crystal & space group & case & method & result \\
\hline
titanium vanadium nitride (TiVN2) & P4/mmm & - & r²SCAN & modulus of the vanadium nuclear quadrupole coupling e²Qq/h 0.843 MHz; highest V NQR frequency 0.162 MHz \\
Ir2CrAl & I4/mmm & - & r²SCAN & Ir 5d orbital occupancy per atom 8.1; E_F-referenced center of mass of the occupied Ir 5d partial DOS -3.39 eV; Cr 3d orbital occupancy per atom 4.9; E_F-referenced center of mass of the occupied Cr 3d partial DOS -2.42 eV; Al 3p orbital occupancy per atom 2.3; E_F-referenced center of mass of the occupied Al 3p partial DOS -4.46 eV \\
intermetallic VMnFeRu & F-43m & 99Ru Mössbauer resonance & r²SCAN & Ru Mössbauer shift δ (w.r.t. Ru metal) 0.14 mm/s; quadrupole coupling eQV_zz at the Ru site -0.07 mm/s; electric field gradient V_zz at Ru -0.86 ×10²¹ V/m²; Ru-site field-gradient asymmetry parameter 0.00 \\
AuScSnSeS2 & Cmcm & - & r²SCAN & C44 9.0 GPa; C55 23.9 GPa; C66 31.3 GPa \\
calcium telluride (CaTe2) & I4/mcm & - & r2SCAN+rVV10 & energy above hull (E_hull) 46 meV per atom; E_coh per atom 3.65 eV per atom; mass per unit volume 5.28 g cm⁻³; energy of formation including the spin-orbit interaction -1.231 eV per atom \\
scandium zirconium selenide (ScZrSe3) & C2/m & - & r²SCAN & electric field gradient V_zz at Sc 1.04 ×10²¹ V/m²; Sc-site field-gradient asymmetry parameter 0.76; modulus of the scandium nuclear quadrupole coupling e²Qq/h 5.52 MHz; highest Sc NQR frequency 1.11 MHz; electric field gradient V_zz at Zr 3.03 ×10²¹ V/m²; Zr-site field-gradient asymmetry parameter 0.28 \\
intermetallic Rh3Ir4Pt2 & C2/m & 193Ir Mössbauer resonance & r²SCAN & mean IS (vs. metallic Ir) 0.22 mm/s \\
CdInBr3 & Pnma & - & r2SCAN+rVV10 & effective mass of electrons along the crystallographic a axis 0.51 m₀; electron effective mass along b 0.53 m₀; electron effective mass m_e* along the c direction 19 m₀ \\
Hg2ITe & Ima2 & - & r2SCAN+rVV10 & volume 34.9 Å3/atom \\
cobalt ruthenium tantalum selenide (Co2RuTa4Se12) & C2/m & - & r2SCAN+rVV10 & volume 21.2 Å3/atom \\
magnesium plutonium fluoride (MgPuF6) & C2/m & - & r2SCAN+U & net magnetic moment μ 0.50 μB/atom \\
NaCeSeS & R3m & - & r2SCAN+rVV10 & electron effective mass in the ab plane 4.9 m₀; electron effective mass m_e* along the c direction 3.3 m₀ \\
intermetallic Pd5Sn & Cmme & - & r²SCAN & average QTAIM atomic volume of Pd 15.7 Å3; average QTAIM atomic volume of Sn 15.2 Å3 \\
Sr2Rh3Sb4 & Fmmm & - & r²SCAN & d ln M/d ln V 6.73; K 46.1 GPa \\
Ba2LaPuO6 & P21/c & - & r²SCAN & volume 17.4 Å3/atom \\
calcium rhodium carbide (Ca3RhC4) & C2/m & - & r²SCAN & interband ε_2 averaged over 800–2500 nm 7.5 \\